formula	symmetry	lab value	functional	result
NiIr$_5$Ga$_4$	P4/mmm	-	r2SCAN meta-GGA	electrons per atom (filled shells, Ga 4p) 2.2; band centre from the Fermi level (filled shells, Ga 4p) -5.49 eV
CaMg$_2$Pd$_2$Ge$_2$	R$\bar{3}$m	-	r2SCAN meta-GGA	nearest neighbours (Pd–Ge) 2.52 Å; nearest neighbours (Mg–Pd) 2.72 Å; nearest neighbours (Ca–Ge) 3.21 Å
TiPt$_2$Cu$_2$	C2/m	-	r2SCAN meta-GGA	mean Bader basin volume (Ti) 9.0 Å³; mean Bader basin volume (Pt) 18.5 Å³; mean Bader basin volume (Cu) 11.6 Å³
SiTe	Cm	SiTe (amorphous): optical gap 1.24 eV (mobility edge to mobility edge transition, pump-probe reflectivity)	HSE06 hybrid DFT	computed least direct gap 1.27 eV; computed band gap with spin-orbit coupling 0.93 eV; computed least direct gap with spin-orbit coupling 1.19 eV
Mn$_2$Bi$_3$	R$\bar{3}$c	-	r2SCAN meta-GGA	volume 26.6 Å³/atom
trigonal CsFeMo2O8	P-3	-	r2SCAN+U	elastic constant (C15) -0.7 GPa
Sr$_3$La$_2$Pt$_4$Zn$_2$	P$\bar{3}$m1	-	r2SCAN+rVV10	interband ε2 (0.5 eV) 86; interband ε2 (0.75 eV) 42; interband ε2 (1 eV) 25; interband ε2 (1.25 eV) 19; interband ε2 (1.5 eV) 18; interband ε2 (2 eV) 13
Ba$_3$As$_2$	I$\bar{4}$2d	-	r2SCAN+rVV10	mean Bader basin volume (Ba) 31.4 Å³; mean Bader basin volume (As) 45.4 Å³
BaRh$_2$GaP	I4mm	-	r2SCAN meta-GGA	nearest neighbours (Rh–P) 2.31 Å; nearest neighbours (Rh–Ga) 2.47 Å; nearest neighbours (Ba–P) 3.41 Å
Y3Au4Ga4	Immm	-	r2SCAN meta-GGA	volume 20.3 Å³/atom
SrMg$_3$Al$_8$	P3m1	-	r2SCAN meta-GGA	unscreened plasma energy of free electrons 5.24 eV; least unscreened plasma energy over polarisations 4.37 eV; lowest plasmon 13.57 eV; plasmonic quality −ε1/ε2 at 633 nm 0.95; sunlight absorbed by an opaque piece 20 %; daylight through a 10 nm film 14 %
TlBa2OsO6	C2/m	-	r2SCAN meta-GGA	magnetic moment 0.00 μB/atom
Hf3Ir2Au3	P-62m	-	r2SCAN meta-GGA	states at Fermi level with spin-orbit coupling 0.48 per eV per atom
Rb$_2$SrSnO$_4$	I$\bar{4}$	-	r2SCAN meta-GGA	formation energy -2.00 eV/atom
HgInAlTe$_2$Se$_2$	P1	-	r2SCAN+rVV10	mean Bader basin volume (Hg) 27.6 Å³; mean Bader basin volume (In) 22.6 Å³; mean Bader basin volume (Al) 7.4 Å³; mean Bader basin volume (Te) 41.5 Å³; mean Bader basin volume (Se) 35.3 Å³
PtAg2Zn5	I4/mmm	-	r2SCAN meta-GGA	states at the Fermi level per eV per atom of its element (Pt 5d) 0.20; states at the Fermi level per eV per atom of its element (Ag 4d) 0.035; states at the Fermi level per eV per atom of its element (Zn 3d) 0.006